| formula | space group | system | theory | remark | result |
|---|---|---|---|---|---|
| reaction of the OH⁻ anion with GeCl$_2$(OH)–OGeH$_3$ (model compound for GeO$_2$) that cleaves the Ge–O linkage in water | - | associative pathway, 3 additional explicit waters, etchant concentration 1 mol/L | r2SCAN-D4/SMD//B3LYP-D4 | this method missed its lab check; the change with temperature is unreliable | base-10 logarithm of the per-bond Eyring rate in s⁻¹ at 80 °C and an etchant concentration of 1 mol L⁻¹ 6.6 |
| amorphous HfO$_2$ film surface with an areal OH density of 6.7/nm² | - | reaction O-H* + Hf(MeCp)2Me(OMe) → O-Hf(MeCp)2Me* + MeOH (Hf(MeCp)2Me(OMe) = methoxo(methyl)bis(methylcyclopentadienyl)hafnium) at a full inhibitor layer of bis(dimethylamino)dimethylsilane (bound by SiMe2(NMe2)2 + H* → SiC4H12N* + C2H7N; 1.7 per nm²), surface cell area 1.19 nm², p = 10 Pa | transition-state theory on HSE06-D3(BJ)//r2SCAN+rVV10 | not checked against measurements; a product has no bond to the surface, and might desorb; a surface atom is drawn up, over an unknown barrier; from a constrained structure, not a true saddle; one patch of a glass that a learned potential made; with estimated vibrations | log10 k$_r$ (reverse reaction, k$_r$ in s⁻¹) at 250 °C 5.4 |
| I adlayer on γ-TiAl (110), Al termination | - | 1.37 nm² surface supercell | r2SCAN+rVV10//rev-vdW-DF2 | not checked against measurements; the surface itself rearranges; the slab's lower magnetic state isn't used | ΔE$_f$ per adsorbate at 4.4 nm^-2 vs. I2(g), mean -1.57 eV; ΔE$_f$ per adsorbate at 5.1 nm^-2 vs. I2(g), mean -1.55 eV; ΔE$_f$ per adsorbate at 6.6 nm^-2 vs. I2(g), mean -1.57 eV; ΔE$_f$ per adsorbate at 7.3 nm^-2 vs. I2(g), mean -1.49 eV |
| gaseous WO2(OH)2 | - | name: dihydroxodioxotungsten | B2GP-PLYP-D3(BJ)//ωB97X-D3(BJ) | not checked against measurements; spin-contaminated | vertical ionization energy 11.58 eV |
| Ga/Lu co-substituted wurtzite AlN with cation-site fractions of 12.5% Ga and 12.5% Lu | - | stress-free, Al$_{36}$Ga$_6$Lu$_6$N$_{48}$ SQS supercell, one configuration, monodomain | r²SCAN | the same calculation in r2SCAN+rVV10 missed its lab check | piezoelectric strain coefficient d$_{33}$ 7.2 pm/V; piezoelectric strain coefficient d$_{31}$ -3.0 pm/V; piezoelectric strain coefficient d$_{15}$ -3.0 pm/V; d$_{33}$,f of a substrate-clamped film along the c axis 4.95 pm/V |
| Al$_3$Y | P6$_3$/mmc | yttrium-on-aluminum-site plus aluminum monovacancy pair | GGA-PBEsol | the same calculation in r2SCAN missed its lab check on diffusion in compounds | E$_m$ in the basal plane 2.33 eV; activation enthalpy of diffusion perpendicular to c, ΔH$_f$ + ΔH$_m$, at stoichiometry and 300 °C 5.46 eV; migration barrier along c 1.41 eV; activation energy for diffusion along c (formation + migration), stoichiometric crystal at 300 °C 4.54 eV |
| Ca-doped layered hexagonal ZnO (25% of cation sites, layers held flat) | - | zero pressure, one Zn$_{36}$Ca$_{12}$O$_{48}$ SQS | LDA | not checked against measurements | a-axis lattice constant 3.492 Å; c lattice parameter 4.501 Å |
| HfZrO$_4$ | Pc | Si–H complex ($\mathrm{Si_{Hf}}$–$\mathrm{H_{i}}$), polar orthorhombic phase, Hf and Zr in alternate (001) planes, charge -1, C1 symmetry, local vibrational mode: the highest of 6, mainly a stretch of Si-H | r²SCAN | - | proportion of the vibrational mode's kinetic energy localised on the hydrogen of the defect 0.97; proportion of the vibrational mode's kinetic energy localised on the silicon of the defect 0.03 |